Computed values

amorphous HfO2 with 6.7 F per nm², surface Hf atom (bonded to 5 O and F, and to N of the adsorbate; 3.3 Å below the adsorbate-free surface's top heavy atom) beside intact adsorbed HfCp(NMe2)3, coverage 0.84 per nm² by r2SCAN on r2SCAN+rVV10 geometries (remark: one small patch, and a learned potential made the glass; the surface is metastable, as it has a lower form) => Bader effective charge of hafnium in the ground state 2.64 e, QTAIM charge of Hf in the presence of the core hole, including the hole's charge 2.76 e